Computed values

ZnO, Mo replacing Zn, charge +3, spin 1/2, about Cs symmetry, nucleus: O with 1 Mo at 1.86 Å and 3 Zn at 2.10 to 2.20 Å, 1.86 Å from the atom with the most spin, mean of 2 alike | DD-PBE0 on HSE06 geometries | ¹⁷O A_iso -1.87 MHz | A_dip(¹⁷O) (A∥ = A_iso + 2A_dip) -9.63 MHz | ¹⁷O quadrupolar coupling constant CQ 2.76 MHz | spin density integrated over the atom's Voronoi cell 0.051 electrons
HfZrO4 (Pc), O interstitial adjacent to W replacing Hf, polar orthorhombic phase, Hf and Zr in alternate (001) planes, charge -2, spin 1, about C1 symmetry, nucleus: O with 3 Zr at 2.07 to 2.87 Å, 1 Hf at 2.08 Å and 2 O at 2.29 to 2.37 Å, part of the defect, 3.17 Å from the atom with the most spin | PBEsol on HSE06 geometries | ¹⁷O A_iso 0.14 MHz | A_dip(¹⁷O) (A∥ = A_iso + 2A_dip) -0.21 MHz | ¹⁷O quadrupolar coupling constant CQ 1.65 MHz | spin density integrated over the atom's Voronoi cell 0.007 electrons
beta-Ga2O3 (C2/m), Au on Ga's site, charge +1, spin 1/2, on the Ga site with 6 O at a mean 2.00 Å, about C1 symmetry, nucleus: O with 3 Ga at 1.87 to 2.05 Å and 1 Au at 2.25 Å, 2.25 Å from the atom with the most spin | PBEsol on HSE06 geometries | ¹⁷O A_iso -65.0 MHz | A_dip(¹⁷O) (A∥ = A_iso + 2A_dip) -31.3 MHz | ¹⁷O quadrupolar coupling constant CQ -1.92 MHz | spin density integrated over the atom's Voronoi cell 0.196 electrons
α-quartz SiO2 (P3221), Sn on Si's site next to Zr on Si's site, charge +1, spin 1/2, about C1 symmetry, nucleus: O with 1 Sn at 2.01 Å and 1 Zr at 2.33 Å, with the most spin | r2SCAN on HSE06 geometries (remark: in a test radical the isotropic part was over 25% off the all-electron value) | ¹⁷O A_iso -95.5 MHz | A_dip(¹⁷O) (A∥ = A_iso + 2A_dip) -130 MHz
cubic Y2O3 (Ia-3), N replacing O adjacent to N replacing O, charge +3, spin 1/2, about C1 symmetry, nucleus: O with 4 Y at 2.28 to 2.31 Å, 3.66 Å from the atom with the most spin | DD-PBE0 on HSE06 geometries | ¹⁷O A_iso -3.86 MHz | A_dip(¹⁷O) (A∥ = A_iso + 2A_dip) -2.42 MHz | ¹⁷O quadrupolar coupling constant CQ 0.91 MHz | spin density integrated over the atom's Voronoi cell 0.014 electrons
MgO (Fm-3m), B on Mg's site next to N on O's site, charge +1, spin 1/2, about Cs symmetry, nucleus: O with 6 Mg at 2.08 to 2.18 Å, 2.93 Å from the atom with the most spin, mean of 2 alike | PBEsol on HSE06 geometries (remark: this charge is never the stable one) | ¹⁷O A_iso -4.27 MHz | A_dip(¹⁷O) (A∥ = A_iso + 2A_dip) -9.56 MHz | ¹⁷O quadrupolar coupling constant CQ -0.97 MHz | spin density integrated over the atom's Voronoi cell 0.059 electrons
HfO2 (Pca2_1), N replacing O adjacent to Al replacing Hf, charge +1, spin 1/2, on the O site with 3 Hf at a mean 2.10 Å, about C1 symmetry, nucleus: O with 1 N at 1.41 Å and 2 Hf at 2.15 to 2.27 Å, 1.41 Å from the atom with the most spin | DD-PBE0 on HSE06 geometries (remark: the electron may be partly the host's own) | ¹⁷O A_iso -7.02 MHz | A_dip(¹⁷O) (A∥ = A_iso + 2A_dip) -18.9 MHz | ¹⁷O quadrupolar coupling constant CQ -11.8 MHz | spin density integrated over the atom's Voronoi cell 0.098 electrons
theta-Al2O3, N replacing O adjacent to Mg replacing Al, charge +1, spin 1/2, on the O site with 3 Al at a mean 1.83 Å and the Al site with 6 O at a mean 1.93 Å, about C1 symmetry, nucleus: O with 3 Al at 1.78 to 2.02 Å and 1 Mg at 2.02 Å, 3.08 Å from the atom with the most spin | DD-PBE0 on HSE06 geometries | ¹⁷O A_iso -2.92 MHz | A_dip(¹⁷O) (A∥ = A_iso + 2A_dip) -1.83 MHz | ¹⁷O quadrupolar coupling constant CQ 2.43 MHz | spin density integrated over the atom's Voronoi cell 0.009 electrons
anatase TiO2, Bi replacing Ti, charge 0, spin 1/2, about D2d symmetry, nucleus: O with 3 Ti at 1.88 to 2.04 Å, 4.35 Å from the atom with the most spin, mean of 4 alike | r2SCAN on HSE06 geometries (remark: this charge is never the stable one; in a test radical the isotropic part was over 25% off the all-electron value) | ¹⁷O A_iso -5.98 MHz | A_dip(¹⁷O) (A∥ = A_iso + 2A_dip) -2.55 MHz
monoclinic ZrO2 (P2_1/c), Sr replacing Zr adjacent to C replacing O, charge +1, spin 1/2, on the O site with 3 Zr at a mean 2.09 Å, about C1 symmetry, nucleus: O with 4 Zr at 2.13 to 2.28 Å, 3.09 Å from the atom with the most spin | hybrid DFT (HSE06) (remark: this charge is never the stable one) | ¹⁷O A_iso -6.03 MHz | A_dip(¹⁷O) (A∥ = A_iso + 2A_dip) -4.25 MHz | ¹⁷O quadrupolar coupling constant CQ 0.39 MHz | EFG asymmetry (Vxx − Vyy)/Vzz 0.81 | spin density integrated over the atom's Voronoi cell 0.031 electrons | site-projected net spin of s character (PAW sphere) 0.001 electrons
hexagonal La2O3 (P-3m1), Ge on La's site next to a vacancy of La, charge -1, spin 1/2, about C1 symmetry, nucleus: O with 4 La at 2.37 to 2.48 Å, 2.78 Å from the atom with the most spin | DD-PBE0 on HSE06 geometries (remark: this charge is never the stable one) | ¹⁷O A_iso -7.96 MHz | A_dip(¹⁷O) (A∥ = A_iso + 2A_dip) -9.87 MHz | ¹⁷O quadrupolar coupling constant CQ -1.19 MHz | spin density integrated over the atom's Voronoi cell 0.056 electrons
tetragonal SrTiO3, Tc replacing Ti, charge +1, spin 1, about C1 symmetry, nucleus: O with 1 Tc at 1.89 Å, 1 Ti at 2.09 Å and 2 Sr at 2.70 to 2.72 Å, 1.89 Å from the atom with the most spin, mean of 2 alike | PBEsol on HSE06 geometries (remark: some of the distortion may be the host's own) | ¹⁷O A_iso 0.07 MHz | A_dip(¹⁷O) (A∥ = A_iso + 2A_dip) -7.12 MHz | ¹⁷O quadrupolar coupling constant CQ 1.97 MHz | spin density integrated over the atom's Voronoi cell 0.082 electrons
zircon-type HfSiO4, Ge replacing Hf, charge +1, spin 1/2, about C1 symmetry, nucleus: O with 1 Si at 1.61 Å and 2 Hf at 2.11 to 2.24 Å, 2.61 Å from the atom with the most spin | r2SCAN on HSE06 geometries (remark: in a test radical the isotropic part was over 25% off the all-electron value) | ¹⁷O A_iso -5.37 MHz | A_dip(¹⁷O) (A∥ = A_iso + 2A_dip) -10.0 MHz
sinoite (Si2N2O), O-on-N antisite adjacent to C replacing N, charge +1, spin 1/2, about C1 symmetry, nucleus: O with 3 Si at 1.76 to 1.80 Å, part of the defect, 2.8 Å from the atom with the most spin | r2SCAN on HSE06 geometries (remark: in a test radical the isotropic part was over 25% off the all-electron value) | ¹⁷O A_iso 2.26 MHz | A_dip(¹⁷O) (A∥ = A_iso + 2A_dip) 0.17 MHz
zircon (ZrSiO4), O-site vacancy adjacent to an O-site vacancy, charge -1, spin 1/2, about C2 symmetry, nucleus: O with 1 Si at 1.62 Å and 2 Zr at 2.13 to 2.26 Å, 3.96 Å from the atom with the most spin, mean of 2 alike | r2SCAN on HSE06 geometries (remark: this charge is never the stable one; in a test radical the isotropic part was over 25% off the all-electron value) | ¹⁷O A_iso -8.63 MHz | A_dip(¹⁷O) (A∥ = A_iso + 2A_dip) -1.35 MHz
alpha-quartz GeO2 (P3_121), Si replacing Ge adjacent to Al replacing Ge, charge +1, spin 1, about C1 symmetry, nucleus: O with 1 Al at 1.68 Å and 1 Ge at 1.73 Å, 2.95 Å from the atom with the most spin | DD-PBE0 on HSE06 geometries | ¹⁷O A_iso -6.20 MHz | A_dip(¹⁷O) (A∥ = A_iso + 2A_dip) -3.96 MHz | ¹⁷O quadrupolar coupling constant CQ -5.52 MHz | spin density integrated over the atom's Voronoi cell 0.067 electrons